Formula & Space group & System & Theory & Remark & Result \\
\hline
Cd5ZnS5Se & P2 & - & GGA-PBEsol & - & hole mass (harmonic mean over directions) 0.294 m_e \\
rhombohedral CaMgOS & R3m & at 7.5 GPa & GGA-PBEsol & - & change in volume -7.115 % \\
orthorhombic Ti3SnO8 & Immm & - & r2SCAN+D3(BJ) & - & theoretical smallest direct gap 2.222 eV \\
tetragonal ordered AgAl0.5Ga0.5Se2 & I-4 & - & GGA-PBE & - & bulk modulus 52 GPa \\
Al4NPAs2 & R3m & - & PET-OMAD-S (machine-learned potential) & - & elastic constant C44 34.25 GPa; Poisson's ratio (Hill average) 0.346; Vickers hardness (empirical estimate) 4.479 GPa; longitudinal speed of sound in a polycrystal 6.151 km/s; transverse speed of sound in a polycrystal 2.986 km/s; elastic Debye temperature 375.1 K \\
tetragonal SnPbSi14 & P-42m & on the lattice of SnGeSi14 & GGA-PBEsol & - & theoretical band gap 0.0 eV \\
CsLuAg8Sb4 & C2/m & - & r2SCAN meta-GGA & - & volume 24 Å³/atom \\
Cu2GaAlO4 & P-3m1 & +2% biaxial strain in the (0001) plane & r2SCAN meta-GGA & - & theoretical smallest direct gap 2.518 eV \\
monoclinic ordered Sn1.5Ge0.5SiN4 & Pm & +1% biaxial strain in the (100) plane & GGA-PBE & doubtful & hole mass (harmonic mean over directions) 2.098 m_e \\
tetragonal Mg2Ir5NiC2 & P4/mbm & - & GGA-PBE & - & volume 13 Å³/atom \\
HfZrS4 & - & sheet, +3% uniaxial strain in its plane, at right angles to a shortest lattice vector & PBE+SOC & - & ionization energy 6.4 eV \\
monoclinic Pt3PdGeSi3 & Pm & at 16 GPa & PET-OMat-S (machine-learned potential) & - & volume 14 Å³/atom \\
HfZrN2 & P-6m2 & +0.5% uniaxial strain along [1-100] & PET-OMAD-S (machine-learned potential) & - & volume 12 Å³/atom \\
trigonal In3P2As & P3m1 & -1.5% biaxial strain in the (0001) plane & PET-OMat-S+D3(BJ) (machine-learned potential) & - & volume 26 Å³/atom \\
Na2FI & R-3m & - & GGA-PBE & - & volume 24 Å³/atom \\
tetragonal TaVSe5 & I4mm & at 1 GPa & GGA-PBEsol & - & change in volume -2.166 % \\
orthorhombic ordered Cd0.25Mg0.25Zn0.5Te & Pmm2 & +3% uniaxial strain along [010] & GGA-PBE & - & longest distance from Cd to its first shell of neighbours 2.863 Å; mean transverse strain -0.881 % \\
trigonal Ti3GeO8 & P3m1 & -1% biaxial strain in the (11-20) plane & rigid-ion Morse (force field) & - & energy relative to the unstrained cell 1.751 meV/atom; mean in-plane stress, positive in tension -1.220 GPa \\
PbCdSe2 & P-6m2 & - & GGA-PBE & doubtful: it includes the strain energy of another functional's geometry & formation energy -0.4 eV/atom \\
orthorhombic TaW3Se8 & Pmm2 & - & PBE+D3(BJ) & - & lattice constant a 3.317 Å; lattice constant b 12.68 Å; lattice constant c 5.751 Å; density 9.368 g/cm³; mean distance to the nearest neighbour 2.544 Å; shortest distance from Se to its first shell of neighbours 2.540 Å \\
tetragonal Fe3Pt2 & P4/mmm & - & SevenNet-l3i5 (machine-learned potential) & - & shear modulus (Hill average) 37.83 GPa; Young's modulus (Hill average) 97.25 GPa; elastic constant C11 185.8 GPa; elastic constant C12 68.10 GPa; elastic constant C13 50.11 GPa; elastic constant C33 68.27 GPa \\
Sc2InAlN4 & P2/m & - & r2SCAN meta-GGA & - & theoretical smallest direct gap 1.926 eV \\
monoclinic SiGe2N4 & P21/m & - & GGA-PBEsol & - & mean electron effective mass 0.32 m_e \\
trigonal ordered Cd0.5Zn0.5Te & P3m1 & - & PET-OMat-S (machine-learned potential) & - & formation energy -0.4 eV/atom \\
orthorhombic ordered In0.5Al0.25Ga0.25P0.75As0.25 & Pmm2 & at 1 GPa & GGA-PBE & - & lattice constant a 4.069 Å; lattice constant b 8.115 Å; lattice constant c 5.773 Å; density 4.305 g/cm³; mean distance to the nearest neighbour 2.447 Å; shortest distance from In to its first shell of neighbours 2.542 Å \\
rhombohedral TiCoPd3Si10 & R3m & - & AM05 & doubtful: it includes the strain energy of another functional's geometry & formation energy -0.3 eV/atom \\
HfVN2 & P-6m2 & - & PET-OMAD-S (machine-learned potential) & - & elastic constant C44 113.1 GPa; Poisson's ratio (Hill average) 0.279; longitudinal speed of sound in a polycrystal 6.540 km/s; transverse speed of sound in a polycrystal 3.620 km/s; elastic Debye temperature 560.3 K \\
trigonal ordered WS0.75Se1.25 & P3m1 & -2% biaxial strain in the (0001) plane & PBE+D3(BJ) & - & volume 18 Å³/atom \\
WTe2 & - & free-standing 2D crystal & revPBE & - & electron affinity 3.6 eV \\
trigonal ordered Cd0.5Zn0.5S & P3m1 & - & Stillinger-Weber (force field) & - & elastic constant C44 31.84 GPa; Poisson's ratio (Hill average) 0.292; longitudinal speed of sound in a polycrystal 5.360 km/s; transverse speed of sound in a polycrystal 2.906 km/s; elastic Debye temperature 343.8 K \\
SrCaSn2O6 & P4/mmm & - & GGA-PBE & - & shear modulus (Hill average) 83.52 GPa; Young's modulus (Hill average) 210.4 GPa; elastic constant C11 283.3 GPa; elastic constant C12 78.28 GPa; elastic constant C13 76.04 GPa \\
Fe4S3Te & P4mm & - & PBE+D3(BJ) & - & lattice constant a 3.615 Å; lattice constant c 10.17 Å; density 5.585 g/cm³; mean distance to the nearest neighbour 2.192 Å; shortest distance from Te to its first shell of neighbours 2.470 Å; longest distance from Te to its first shell of neighbours 2.470 Å \\